Calculated properties

[r2SCAN+rVV10] clean (0001) face of Al2O3 in the alpha phase, C atom (in C3H9Si; bonded to 3 H and Si; C-Si 1.85 Å; one of 2 alike) of the adsorbed product of the step SiMe3Cl → SiMe3* + Cl*, adsorption density 0.73 nm⁻² (remark: the product may have lower forms): bond length d(C-H) = 1.09 Å, height h above the top non-H atom of the adsorbate-free slab = 2.5 Å
[DFT-r2SCAN] D022 Al3Nb(112) / 2.4 O atoms per nm² / D022 Al3Nb(112) junction, sequence from the lowest layer up, close-packed rows parallel, top and bottom leads aligned (remark: this method missed its lab check; an idealized interface): work of separation at the weakest cut = 2.74 J m⁻²
[TASK] regular Si-Si bond with added F near the interface of Si4O5N2 on Si(001), at a depth of 1.0 Å in the Si from interface 1 (remark: one site in one model; the defect moves or rebonds away from this site; the same calculation in HSE06 missed its lab check): thermodynamic charge-state transition energy (+1/0) from the top of the silicon valence band = 0.78 eV, thermodynamic charge-state transition energy (0/-1) from the top of the silicon valence band = 0.76 eV
[TASK] C vacancy near the interface of SiO2 on 4H-SiC(11-20), 0.8 Å into the 4H-SiC from interface 2, at a site bonded to 1 O + 3 Si (remark: one site in one model; one charge is only metastable; the defect moves or rebonds away from this site; includes a wider rearrangement of the stack; the same calculation in HSE06 missed its lab check): (0/-1) charge transition level above the VBM of 4H-SiC = 3.62 eV
[DFT-HSE06] Cl-decorated O vacancy near the interface of amorphous SiO2 on amorphous InGaZnO4 (interface model 2), d_int = 1.7 Å (in a-SiO2, from interface #1) (remark: one site in one model; includes a wider rearrangement of the stack; a nearby site is lower; a lower state of another sort isn't counted; not checked against measurements): ΔE_pass relative to Cl2 molecules, EF at mid-gap of a-InGaZnO4 (negative = exothermic) = -2.11 eV, reaction energy of passivation by HCl with release of 1/2 H2, Fermi level at midgap of amorphous InGaZnO4 (negative = exothermic) = -1.13 eV
[RPBE//r2SCAN+rVV10] LaF3(0001) surface, reaction La(acac)2* + F* → La vacancy + LaF(acac)2(g) at a top La atom (originally bonded to 9 F), lateral cell area of 1.33 nm² (remark: not checked against measurements; a state may be metastable): ΔE_des of the etch product = 0.98 eV
[r2SCAN+rVV10] bare copper(111), reaction [C4H9S]* + AlCl3 → Cl* + [C4H9S]AlCl2* at a full inhibitor layer of butanethiol (bound by BuSH → C4H9S* + ½ H2; 6.1 per nm²), less one molecule per cell,, lateral cell area: 1.48 nm² (remark: not checked against measurements; the top may be a constrained point on the way into the layer): TS energy relative to separated reactants = -0.32 eV
[DFT-r2SCAN] non-crystalline In–Ga–Zn oxide with [In]:[Ga]:[Zn] = 2:1:3, In atom (neighbours O at 2.10, 2.13, 2.19, 2.20, 2.27 and 2.37 Å; nearest metal In at 3.06 Å; 5.25 Å from the defect) at an O vacancy (charge +1; the missing O was bonded to 2 In and 1 Zn; nearest metals In at 2.1 Å, In at 2.3 Å, Zn at 2.3 Å, In at 3.0 Å and In at 3.2 Å) (remark: a learned potential made the glass; this form is never the stable one in HSE06): atomic s spin population ρs in the PAW sphere = 0.003 electrons, p component of the local spin magnetization in the PAW sphere = 0.002 electrons, d contribution to the atomic spin moment inside the PAW sphere = 0.001 electrons
[HSE06-D3(BJ)//r2SCAN+rVV10] H-terminated Ge(110) (one H per surface Ge atom), etch step (*Ge)(*GeH)2GeH + HF(g) + HF(g) → (*Ge)(*GeH)2GeF + HF(g) + H2(g) (HF replacing H, with a second HF as the proton's relay), periodic slab with a lateral area of 1.36 nm² (remark: its k-points omit Γ, so the gap may be too wide): E_LUMO − E_vac of the slab (after the step, any gaseous product desorbed) = -2.88 eV
[HSE06-D3(BJ)//r2SCAN+rVV10] bare GaN(10-10), etch step PF3(g) → F (on 1 Ga) + PF2 (on 1 Ga and 1 N) (PF3 breaking its P-F bond), 0.99 nm² cell: calculated energy gap Eg of the thin slab with its surface states prior to the reaction = 2.82 eV, highest occupied orbital energy of the initial slab on the absolute vacuum scale = -6.32 eV, slab conduction band minimum (CBM) including surface states, relative to vacuum, before reaction = -3.50 eV, calculated thin-slab energy gap with the products still on the surface, taking surface states into account = 2.96 eV
[r2SCAN+rVV10] fluorinated m-HfO2(-111) with 18.3 F/nm², reaction HfCl3* + F* → Hf vacancy + HfFCl3(g) at a top Hf atom (originally bonded to already come out onto the surface, 6.3 Å from its site, and has 6 F), 1.31 nm² supercell with the surface rebuilt (remark: not checked against measurements; the surface has many rebuilt forms, and lower ones may exist; the surface is metastable, as it has a lower form): ΔE_des of the etch product = 2.68 eV
[BEEF-vdW on rev-vdW-DF2 geometries] bare m-WO3(001) surface, ordered monolayer of the alcohol C12H26O (R-OH → RO* + H*, R = dodecyl, H* on a surface anion), coverage 3.69 molecules nm⁻², 2 per surface cell (remark: this kind of calculation missed its lab check; such changes were mostly too negative; protons moved, so the layer isn't quite the equation's product): ΔΦ (vacuum level shift, no band bending) = -1.97 eV
[r2SCAN on HSE06 geometries] 4H-SiC, W_{i}, 4H polytype, charge +3, spin 1/2, about Cs symmetry, nucleus: C with 4 Si at 1.89 to 2.04 Å and 1 W at 2.17 Å, 2.17 Å from the atom with the most spin, mean of 2 alike (remark: in a test radical the isotropic part was over 25% off the all-electron value): carbon-13 contact hyperfine coupling = 6.31 MHz, anisotropic ¹³C HFC A_aniso (A∥ = A_iso + 2A_aniso) = 5.71 MHz
[r2SCAN+rVV10] monolayer MoS2, lateral cell area of 1.40 nm²: E_VBM − E_vac of the slab = -6.16 eV, E_LUMO − E_vac of the slab = -4.40 eV
[ωB97M-V//ωB97X-D3(BJ)] gaseous Pd(OH)2⁻, anion of: dihydroxopalladium: 2S+1 (ground state) = 2
[LAK ΔSCF on r2SCAN geometries] amorphous InGaZnO4 (cooled at 270 K/ps), O atom (of a hydroxyl; neighbours In at 2.16 Å (which has 6 O), In at 2.25 Å (6 O), Zn at 2.26 Å (5 O), Zn at 2.45 Å (5 O); H at 0.969 Å; 0.97 Å from the defect) at interstitial H (charge +1; as a hydroxyl; nearest metals In at 2.5 Å, Zn at 2.5 Å, Zn at 2.7 Å, Zn at 2.7 Å and In at 2.7 Å) (remark: a learned potential made the glass; without the cell's charged background, about 0.2 eV higher per unit of positive charge): O 1s core-level binding energy shift relative to the O average in the defect-free film = 1.57 eV
[DFT-r2SCAN] TaSi2 (No. 180), S substituting for Si at the (0001) stacking fault, one half-crystal displaced by 1/6[2-1-10] relative to the other (remark: not checked against measurements): ΔE_seg (site adjacent to the fault plane, nearest position, negative = segregation favored) = -0.291 eV, E_seg at the most stable site near the fault, negative for binding = -0.482 eV, change in fault energy per 1% of sites, estimated for a dilute random solid solution = -15.3 mJ/m²
[PBEsol on HSE06 geometries] rutile TiO2 (No. 136), Vac_{O}-Al_{Ti} associate, charge 0, spin 1/2, about C1 symmetry, nucleus: Ti with 6 O at 1.86 to 2.04 Å, 2.8 Å from the atom with the most spin (remark: hardly checked against measurements for such a metal; much of the isotropic part may be the PAW potential's error; the orbital term is left out, and may be large): ⁴⁷Ti Fermi contact term a_iso = 5.63 MHz
[r2SCAN+rVV10//rev-vdW-DF2] layer of atomic nitrogen adsorbed on silicon-terminated C49-TiSi2(021) (cell axes ordered a < c < b), simulation cell of 1.36 nm² in the surface plane (remark: not checked against measurements; the surface itself rearranges): average formation energy per adsorbed species at 9.6 per square nanometre, relative to N2 in the gas phase = -1.12 eV
[rev-vdW-DF2//r2SCAN+rVV10] bare Pt(111), H2 adsorbed, 1.07 nm² cell (remark: this method missed its lab check on desorption; its electronic state is in doubt): molecular adsorption energy (negative if bound) = -0.05 eV
[harmonic transition-state theory on optB88-vdW//rev-vdW-DF2] dissociation of Al(acac)I* into Al(acac)* and I* on Al/Rh-terminated RhAl(110), acac: acetylacetonate (remark: the same calculation in rev-vdW-DF2 missed its lab check on barriers; a pose with a barely broken bond is lower; an earlier saddle may be higher): log10 k_fwd (s⁻¹) at 200 °C = 12.9, log10 k_fwd (s⁻¹) at 300 °C = 12.9, log10 k_fwd (s⁻¹) at 400 °C = 12.8
[PBEsol on r2SCAN+rVV10 geometries] freestanding ZrO2 membrane with (001) faces and 6 cation layers, derived from the monoclinic P21/c polymorph, 1 O removed per 27 Å² of each surface, with 2 Cl added in place of each (remark: not checked against measurements): surface energy per unit area (mean of both faces, relative to the crystal and free HCl and H2O at 0 K) = 0.60 J m⁻², excess energy over the bulk monoclinic (P21/c) polymorph and free HCl and H2O molecules at 0 K = 167.3 meV per cation, ΔE per O → 2 Cl exchange vs. the bare slab (HCl in, H2O out, negative if favorable) = -1.588 eV, vacuum-level difference ΔE_vac between the two sides (absolute value) = 0.00 eV
[r2SCAN+rVV10] Pca2₁ Hf0.5Zr0.5O2 with 18.8% Ce on the cation sites, stress-free boundary conditions, one quasirandom Hf13Zr13Ce6O64 simulation cell, whole-cell polarization switching that swaps polar and spacer layers (remark: not checked against measurements): transition-state energy for polarization switching, relative to the initial polar state = 26.2 meV per formula unit, energy difference between the reversed and initial states at fixed dopant positions = 1.7 meV per formula unit, spontaneous polarisation along c, taken as half the switched charge = 45.0 μC/cm2
[r2SCAN+rVV10] amorphous HfO2 film surface with an areal OH density of 6.7/nm², reaction O-H* + HfI4 → O-HfI3* + HI, lateral cell area: 1.19 nm² (remark: one patch of a glass that a learned potential made): final-state (FS) bond length of the new Hf–O bond = 1.85 Å